At the PBE+D3(BJ) level, a two-dimensional (2D) nanosheet of TiZrBr2 (bilayer, parallel stacking, Br above a hollow site) (remark: doubtful) shows a work function of 4.11 eV.
At the PBE+D3(BJ) level, a two-dimensional (2D) nanosheet of HfSeTe (bilayer, 0° twist, Te atop Te) (remark: doubtful) shows a work function of 4.85 eV.
At the MS2 level, a two-dimensional (2D) nanosheet of TaS2 (tantalum disulfide) (bilayer, 180° twist, S above a hollow site) shows a work function of 6.09 eV.
At the RPBE level, a sheet of Pt2STe (two layers, turned 180°, S over Pt) (remark: doubtful) shows a work function of 4.40 eV.
According to DFT-LDA, a two-dimensional (2D) nanosheet of ScGe2SbS5 (bilayer, 0° twist, S atop Sc) (remark: doubtful) has a work function of 6.49 eV.
At the rev-vdW-DF2 level, a sheet of GeBi2SeTe3 (two layers, parallel, Te over Bi) (remark: doubtful) shows a work function of 4.48 eV.
According to PBE+D3(BJ), a two-dimensional (2D) nanosheet of HfSTe (2L, θ = 180°, S atop Hf) has a work function of 5.25 eV.
At the PBE+D3(BJ) level, a two-dimensional (2D) nanosheet of TiTe2 (titanium ditelluride) (bilayer, parallel stacking, Te above subsurface Te) shows a work function of 4.82 eV.
According to GGA-PBE, a two-dimensional (2D) nanosheet of TaSe2 (tantalum diselenide) (two monolayers stacked with a 180° twist, selenium above selenium) has a work function of 5.41 eV.
At the PBE+D3(BJ) level, a sheet of NbSe2 (two layers, turned 180°, Se over Nb) shows a work function of 5.55 eV.
According to rev-vdW-DF2, a two-dimensional (2D) nanosheet of C (carbon) (bilayer, parallel stacking, C above a hollow site) (remark: doubtful) has a work function of 4.44 eV.
According to PBE+D3(BJ), a two-dimensional (2D) nanosheet of VS2 (vanadium disulfide) (bilayer, 0° twist, S atop S) has a work function of 5.95 eV.
According to rVV10, a two-dimensional (2D) nanosheet of CrSe2 (chromium diselenide) (bilayer, 0° twist, Se atop Cr) has a work function of 5.71 eV.
According to r²SCAN, a sheet of TaSSe (two layers, parallel, Se over a hollow) (remark: doubtful) has a work function of 5.86 eV.
At the PBE+D3 level, a two-dimensional (2D) nanosheet of Cd2PCl (two monolayers stacked with a 180° twist, cadmium above cadmium) (remark: doubtful) shows a work function of 4.57 eV.
According to PBE+D2, a two-dimensional (2D) nanosheet of ZrCl (zirconium monochloride) (bilayer, 0° twist, Cl atop Cl) has a work function of 3.89 eV.
At the rev-vdW-DF2 level, a two-dimensional (2D) nanosheet of NbS2 (niobium disulfide) (bilayer, 180° twist, S above a hollow site) shows a work function of 6.31 eV.
According to PBE+D3(BJ), a sheet of GaCBr (two layers, parallel, Br over Br) has a work function of 5.50 eV.
At the rev-vdW-DF2 level, a two-dimensional (2D) nanosheet of FeBr2 (iron(II) bromide) (bilayer, 0° twist, Br atop Br) shows a work function of 5.41 eV.
According to DFT-LDA, a two-dimensional (2D) nanosheet of ZnIn2S4 (zinc indium sulfide) (bilayer, parallel stacking, S above subsurface S) (remark: doubtful) has a work function of 7.13 eV.
At the PBE+D3(BJ) level, a two-dimensional (2D) nanosheet of NbNBr (two monolayers stacked with a 180° twist, bromine above bromine) (remark: doubtful) shows a work function of 4.61 eV.
At the DFT-LDA level, a two-dimensional (2D) nanosheet of GeSe2 (germanium diselenide) (bilayer, parallel stacking, Se above subsurface Se) shows a work function of 5.79 eV.
At the GGA-PBEsol level, a two-dimensional (2D) nanosheet of TaSTe (bilayer, 0° twist, S atop S) (remark: doubtful) shows a work function of 4.28 eV.
According to vdW-DF-C09, a two-dimensional (2D) nanosheet of CrPCl (2L, θ = 180°, P atop Cr) (remark: doubtful) has a work function of 6.30 eV.
At the PBE+D3 level, a two-dimensional (2D) nanosheet of BeSiCS (bilayer, 0° twist, S atop S) (remark: doubtful) shows a work function of 4.89 eV.
According to rev-vdW-DF2, a two-dimensional (2D) nanosheet of HgGeSe2 (2L, θ = 180°, Se atop Hg) (remark: doubtful) has a work function of 5.67 eV.
At the PBE+D3(BJ) level, a two-dimensional (2D) nanosheet of InPN2 (bilayer, 0° twist, N atop N) (remark: doubtful) shows a work function of 4.16 eV.
At the r2SCAN+SOC level, a sheet of PbGeSe2Te (two layers, parallel, Se over Pb) (remark: doubtful) shows a work function of 5.92 eV.
According to r2SCAN+D3(BJ), a two-dimensional (2D) nanosheet of IrO2 (iridium oxide) has a work function of 6.66 eV.
According to PW91, a two-dimensional (2D) nanosheet of VTe2 (vanadium ditelluride) (bilayer, 0° twist, Te atop V) has a work function of 4.60 eV.
At the PBE+D3(BJ) level, a two-dimensional (2D) nanosheet of PbAl2GeI2 (bilayer, 0° twist, I atop I) (remark: doubtful) shows a work function of 3.84 eV.
According to DFT-LDA, a two-dimensional (2D) nanosheet of PtTe (bilayer, 0° twist, Te atop Te) has a work function of 4.71 eV.